According to r2SCAN+rVV10, a free-standing ZrO<sub>2</sub> slab (parent phase: antipolar orthorhombic Pbca, orientation: (001), cation layers: 6) (indexed with a = 10.1 Å, b = 5.3 Å, c = 5.1 Å, coverage of 2 H<sub>2</sub>O per 53 Å² on each surface) (remark: this method missed its lab check; the bare film is only metastable) has an energy of adsorption on the initially bare film, per H<sub>2</sub>O (negative when energetically favoured) of -2.336 eV.
At the r2SCAN+rVV10 level, a free-standing (100) slab of nonpolar orthorhombic (Pbcn) Hf<sub>0.5</sub>Zr<sub>0.5</sub>O<sub>2</sub> with 6 cation layers (hkl for a 4.9 × 5.7 × 5.2 Å cell, Hf/Zr planes alternating, 1 × (O → 2 F) per face per 30 Å²) (remark: not checked against measurements; the bare film is only metastable) shows a ΔE<sub>rxn</sub> per O exchanged for 2 F (clean-slab reference, HF consumed, H<sub>2</sub>O formed, negative if favored) of -3.041 eV and a Δ(E<sub>vac</sub> − E<sub>VBM</sub>) relative to the bare film (bulk VBM, mean of the two faces) of 0.76 eV.